DFT results

Task: estimate the HSE06 hybrid DFT result for β-Hg2MoO4.
Answer: calculated electronic band gap 2.73 eV

Q: What does HSE06 hybrid DFT give for Y3AlN2 (P63/mmc)?
A: The calculated electronic band gap is 0.00 eV.

Q: What does HSE06 hybrid DFT give for Ba2Sc2Sn2O (No. 139)?
A: The calculated electronic band gap is 0.00 eV.

Task: estimate the HSE06 hybrid DFT result for K4SnSiS6 (No. 1).
Answer: calculated electronic band gap 3.59 eV

Task: estimate the r²SCAN+rVV10 result for Rb3HoSc2Te6 (C2/m) (remark: 4f levels left out).
Answer: calculated electronic band gap 1.25 eV

Task: estimate the r²SCAN+U result for Ni3OF5 (P1).
Answer: calculated electronic band gap 1.31 eV

Task: estimate the HSE06 hybrid DFT result for Rb2Na2CeSe4 (C2/m).
Answer: calculated electronic band gap 1.73 eV

Q: What does r²SCAN+U give for CaCo3Pd4O12 (No. 204)?
A: The calculated electronic band gap is 0.00 eV.